With r2SCAN, we obtain for tetragonal FeTa4As [P4/mcc] a Ta–Fe nearest-neighbor distance of 2.55 angstrom and a first-neighbor distance r(As–As) of 2.58 angstrom.
With r2SCAN, we obtain for Ni2AlSi [P63/mmc] a magnitude of e²qQ/h at the Al site of 1.76 MHz, a highest Al NQR frequency of 0.527 MHz, a V_zz(Si) of 7.01 ×10²¹ V/m² and a η of the EFG at Si of 0.00.